DFT results

clean Ge(100)-p(2×2) surface with asymmetric dimers, surface Ge atom (bonded to 3 Ge, and to Al of the adsorbate; 0.2 Å below the adsorbate-free surface's top heavy atom; one of 2 alike) beside the adsorbed product of the step AlMe3 → AlMe2* + Me*, areal coverage of 0.78 per square nanometer | r²SCAN ΔSCF on r²SCAN+rVV10 geometries (remark: its lab check passed, but had no case like this; a 3p hole stands in for the 3d one; the product may have lower forms) | binding energy Eb of the germanium 3d5/2 level with respect to the vacuum level of the surface without adsorbates (calibrated to one measured line): 33.22 eV | Ge 3d5/2 binding energy shift relative to the substrate peak: -0.58 eV | initial-state term of ΔEB(Ge 3d5/2) relative to the substrate line: -0.61 eV | core-hole screening contribution to the Ge 3d5/2 BE shift relative to the substrate signal: 0.03 eV
bare Si0.5Ge0.5(100), with buckled dimers (p(2×2)), surface Ge atom (bonded to Si and 2 Ge, and to Si of the adsorbate; 0.4 Å below the adsorbate-free surface's top heavy atom) beside intact adsorbed Si2Cl6, coverage 0.82 per nm² | HSE06 ΔSCF on r²SCAN+rVV10 geometries (remark: its lab check passed, but had no case like this; one random arrangement of the alloy; a 3p hole stands in for the 3d one; at best metastable, as a reacted form is lower) | binding energy Eb of the germanium 3d5/2 level with respect to the vacuum level of the surface without adsorbates (calibrated to one measured line): 34.08 eV | Ge 3d5/2 binding energy shift relative to the substrate peak: 0.14 eV